transition-state theory on r²SCAN+rVV10 gives the reaction [C4H7O2]* + MoO2Cl2 → Cl* + [C4H7O2]MoO2Cl at a full inhibitor layer of butanoic acid (bound by nPrCOOH + NH2* → C4H7O2* + NH3; 4.3 per nm²) on amorphous Si3N4 surface with 4.3 NH2 nm⁻² and 4.3 NH nm⁻² (1.16 nm² cell, gas at 10 Pa) (remark: not checked against measurements; a higher saddle may lie on the way; from a constrained structure, not a true saddle; its edge-sharing tetrahedra may be unusually reactive; one patch of a glass that a learned potential made; other bonds change too; the slab has a lower form; the true top may be higher; with estimated vibrations) a log₁₀ of the Arrhenius prefactor for the surface reaction starting from the adsorbed state, in s⁻¹, at 400 °C of 13.2 and a log10 k_fwd (k_fwd in s⁻¹, adsorbed reactant) at 400 °C of -12.2.